W atom occupying one Al site at a Σ11 (113)/[1-10] symmetric tilt grain boundary in Cu3Au-type Al3Sc, 1 solute atom per 1.11 nm² by r2SCAN (remark: not checked against measurements) => Δ(2γ_int) per solute atom in the Rice-Wang model, solute at its most stable site on either fracture surface (negative = embrittling) 0.31 eV, change in ideal work of separation per area, solute in its most stable free-surface site on either side 0.04 J/m2, surface segregation energy from a substitutional site in bulk Al3Sc, solute at its most stable site on either fracture surface (negative if bound) 0.14 eV
alpha-quartz SiO2 in P3221, Sn on Si's site next to a vacancy of Si, net spin 0 μB at charge -2 and 1 μB at charge -3 by HISS (remark: the same atoms are lower as another defect; a lower electronic state was found; it has rearranged away from the named sites; one charge is never the lowest (negative U); an unsure charge correction; one vibration describes it poorly; the carrier changes its orbital on the way; such barriers missed their lab check, and real ones can be far lower) => height of the crossing point above the initial-state minimum in the configuration coordinate diagram, electron capture at q = -2 1.53 eV
the gas-phase dissociation Co(vtms)(CO)2(NO)⁺ → Co(vtms)(CO)(NO) + CO⁺, vtms: vinyltrimethylsilane by ωB97M-V//ωB97X-D3(BJ) (remark: not checked against measurements; spin-contaminated) => dissociation energy D_0 8.18 eV
reaction Ni(CH3NC(CH3)NCH2)(Me-amd)* → Ni(Me-amd)* + CH3NC(CH3)NCH2* on Al-terminated NiAl(100), Me-amd: N,N'-dimethylacetamidinate by optB88-vdW//rev-vdW-DF2 (remark: the same calculation in rev-vdW-DF2 missed its lab check; an earlier saddle may be higher) => barrier height from the adsorbed reactant to the transition state 0.95 eV
MoO2I2 adsorbed on Mo(110) precovered with 10.7 NH per nm², 1.12 nm² cell by rev-vdW-DF2 (remark: this method missed its lab check on clean surfaces; the layer rearranges into a higher form than its reference, and a lower one may exist; it may split as it lands) => coverage-induced change in adsorption energy from the clean surface (positive if weaker) 3.28 eV
elemental silicon (Si), substitutional Bi impurity adjacent to a substitutional Au impurity, total magnetization (μB): 3 for q = +1, 2 for q = 0, metastable minimum for q = 0 by HSE06 (remark: the spin is unsure; such energies were too low in their lab check) => classical (Franck-Condon) emission energy for radiative electron capture at charge +1 0.81 eV, vertical photoionization energy for electron emission from charge state 0 0.99 eV, vertical transition energy for radiative hole capture, initial charge state 0 0.15 eV, vertical photoionisation energy for hole release from charge state +1 0.33 eV
a-In–Ga–Zn–O with cation ratio In:Ga:Zn = 1:3:6, O atom (bonded to 2 Ga and 1 Zn; to 2 Ga and 2 Zn without the defect; 2.72 Å from the defect) at an O vacancy (charge +2; the missing O was bonded to 2 Ga and 2 Zn; nearest metals Zn at 2.1 Å, Ga at 2.5 Å, Zn at 2.5 Å, Ga at 3.3 Å and Ga at 3.3 Å) by r2SCAN (remark: not checked against measurements; a learned potential made the glass; includes a lasting rearrangement of the glass; without the cell's charged background, about 0.2 eV higher per unit of positive charge; with the core hole its sign may differ) => initial-state contribution to the O 1s binding energy shift from the average over O atoms in the defect-free film 0.42 eV, initial-state O 1s core-level shift (CLS) from the same atom's binding energy in the pristine structure -0.41 eV
interfacial diffusion of N at the Mo(110)/TaN(0001) coincidence interface with Ta-terminated WC-type TaN, 15:14 lattice match, 0.4° rotation, strains of 1.4% and -0.7% in TaN by RPBE (remark: the same calculation in r2SCAN missed its lab check; an idealized interface) => Ea along [-111], with any defect formation energy included 2.28 eV, Ea along [1-12], with any defect formation energy included 2.28 eV, activation energy difference relative to bulk diffusion, along the easiest direction 1.59 eV, difference between grain-boundary and bulk activation energies plus segregation energy (lowest-barrier direction) -0.53 eV
reaction Ni(iPr-amd)* → Ni* + iPr-amd* on Ni/Si-terminated NiSi(010) (axes b < a < c), iPr-amd: N,N'-diisopropylacetamidinate by harmonic transition-state theory on r2SCAN+rVV10//rev-vdW-DF2 (remark: the same calculation in rev-vdW-DF2 missed its lab check on barriers) => log10 of the forward rate constant in s⁻¹ at 200 °C 1.3, log10 of the forward rate constant in s⁻¹ at 300 °C 3.3, log10 of the forward rate constant in s⁻¹ at 400 °C 4.7, log10 kb (s⁻¹ per site, unit coverages) at 300 °C 2.3
the gas-phase protolysis In(CH3)(NH2)2 + NH3 → In(NH2)3 + CH4 by ωB97M-V//ωB97X-D3(BJ) => ΔHr(T = 298 K) -21.0 kJ/mol, free enthalpy of reaction ΔrG at 100 °C and 1 bar -11.5 kJ/mol, free enthalpy of reaction ΔrG at 200 °C and 1 bar -9.4 kJ/mol, free enthalpy of reaction ΔrG at 300 °C and 1 bar -7.5 kJ/mol, free enthalpy of reaction ΔrG at 400 °C and 1 bar -5.6 kJ/mol
hydroxyl-covered monoclinic HfO2(001) with 7.6 bridged OH groups per nm², band of the O-H stretch of OH bonded to two Hf and Mo (one mode per cell) at the reacting site before the step O-H* + O-MoO2Cl* → (O)2MoO2* + HCl (earlier: MoO2Cl2 binds at O-H and loses Cl as HCl), computational cell 1.1 nm² in area by PBEsol => mean bond distance of the stretching bonds 0.977 Å
amorphous indium gallium oxide with an atomic In:Ga ratio of 1:1, O atom (bonded to 3 In; 2.95 Å from the defect) at an O vacancy (charge 0; the missing O was bonded to 1 In and 2 Ga; nearest metals In at 1.3 Å, Ga at 1.6 Å, In at 3.5 Å, Ga at 3.5 Å and Ga at 3.5 Å) by r2SCAN (remark: such values missed their lab check; a learned potential made the glass; includes a lasting rearrangement of the glass) => ¹⁷O quadrupole coupling constant (C_Q) 4.57 MHz, quadrupolar asymmetry 0.33
NH2-adsorbed fluorinated α-Al2O3(0001) slab with 5.1 terminal and 5.1 bridging F per nm², coverage 0.73 × 10¹⁴ cm⁻², molecular state by rev-vdW-DF2//r2SCAN+rVV10 (remark: not checked against measurements) => ΔE_ads (negative means binding) -1.39 eV
bare Ag(111), ordered monolayer of the carboxylic acid C12H24O3 (R-COOH → RCOO* + ½ H2, R = 11-hydroxyundecyl), 4.63 molecules per nm², 1 per cell by optB88-vdW on rev-vdW-DF2 geometries (remark: not checked against measurements) => SAM formation energy per molecule vs the unfunctionalized surface and gas-phase precursor (negative if exothermic) -1.68 eV
subsurface interstitial F under the Si-terminated C49-TiSi2(021) surface, axes a < c < b, the most weakly bound atom of an adsorbed layer of 4.9 F atoms/nm² (4 per cell), with the others left on the surface, most stable site up to 2.37 Å deep by RPBE on rescaled rev-vdW-DF2 geometries (remark: the same calculation in rev-vdW-DF2 missed its lab check on pure metals; the real surface would probably be partly covered by its own adatoms; metastable, as a structure with a displaced host atom lies over 1 eV lower) => energy relative to adsorbed F 4.07 eV
amorphous gallium zinc oxide with an atomic Ga:Zn ratio of 1:2, O atom (bonded to 2 Ga and 1 Zn at 1.80 to 1.96 Å), non-defective cell, melt-quench realization 7 by HSE06 on r2SCAN geometries (remark: such values missed their lab check; a learned potential made the glass) => ¹⁷O quadrupole coupling constant (C_Q) 5.59 MHz
NH2 on F-precovered Rh(111) (11.9 F/nm²), slab area 1.01 × 10⁻¹⁴ cm² per cell by r2SCAN+rVV10//rev-vdW-DF2 (remark: the same calculation in rev-vdW-DF2 missed its lab check on clean surfaces; the layer rearranges into a higher form than its reference, and a lower one may exist; the slab's lower magnetic state isn't used) => E_form using NH3 gas and H2 gas as references -0.52 eV, coverage-induced change in adsorption energy from the clean surface (positive if weaker) 0.06 eV
HfSi2 in Cmcm, cleavage on the (100) plane, C49 structure, axes c < a < b, a cut that shares one atomic plane's atoms between the two sides, with 1 Hf and 1 Si per cell outermost on one side and 1 Hf and 3 Si per cell on the other by r2SCAN (remark: r2SCAN probably overstates the clean faces' magnetism; this cut was chosen for its relaxed work, and a flat one may break fewer bonds) => maximum local magnetic moment at a rigid opening of 1.9 Å 0.13 μB, maximum local magnetic moment at a rigid opening of 2.6 Å 0.25 μB, maximum local magnetic moment at a rigid opening of 3.6 Å 0.24 μB, largest magnetic moment on any atom after complete rigid separation 0.31 μB
rhombohedral BaTiO3 in R3m, Mo on Ti's site by DD-RSH-CAM (remark: this charge state isn't settled) => d_min(Mo–O), q = -4 2.09 Å, Δr(Mo) from the lattice site, q = -4 0.18 Å
Ir(111)-(2×2)-O (θ = 1/4, fcc sites), Cl atom (bonded to S; one of 2 alike) of intact adsorbed SOCl2, surface coverage 0.98 nm⁻² by PBEsol ΔSCF on r2SCAN+rVV10 geometries (remark: at best metastable, as a reacted form is lower) => Cl 2p3/2 BE (vs. EF, one-point calibration to experiment) 197.96 eV
4H-carborundum, Se dopant on a C site, 4H polytype, charge +1, spin 1/2, on the hexagonal site of C, about Cs symmetry, nucleus: Si with 4 C at 1.88 to 1.90 Å, 2.68 Å from the atom with the most spin by PBEsol on HSE06 geometries => integrated spin magnetization in the atom's Voronoi volume 0.048 electrons
AlMo3 in Pm-3n, no. 223, Mg diffusion via vacancies, Mo-substitutional, in a pair with V_Mo, rich limits at Δμi = 0 or zero vacancy formation energy, whichever is reached first, without other compounds by RPBE on r2SCAN geometries (remark: the same calculation in r2SCAN missed its lab check; an upper bound; diffusion in real samples may be far faster) => diffusion activation energy at the equilibrium vacancy concentration under Mo-rich conditions 5.62 eV, diffusion activation energy at the equilibrium vacancy concentration under Al-rich conditions 5.31 eV
the gas-phase ligand exchange MoI4 + SiH(CH3)3 → MoHI3 + SiI(CH3)3 by transition-state theory with Eckart tunneling on PBE0-D3(BJ)//ωB97X-D3(BJ) (remark: not checked against measurements) => common logarithm of the high-pressure limiting rate coefficient in cm³ molecule⁻¹ s⁻¹ at 100 °C -23.5, common logarithm of the high-pressure limiting rate coefficient in cm³ molecule⁻¹ s⁻¹ at 200 °C -21.6, common logarithm of the high-pressure limiting rate coefficient in cm³ molecule⁻¹ s⁻¹ at 300 °C -20.4, common logarithm of the high-pressure limiting rate coefficient in cm³ molecule⁻¹ s⁻¹ at 400 °C -19.5
elemental ruthenium (Ru) in P63/mmc, no. 194, isolated 0.68 nm thick (11-20) slab, thickness: 5 atomic layers, adsorbate: Cl (ordered, top side only), coverage: 5 atoms/nm² by PBEsol on rescaled r2SCAN geometries (remark: functionals differ widely on its moments) => N(EF) per atom of the conductor 1.45 states/(eV atom)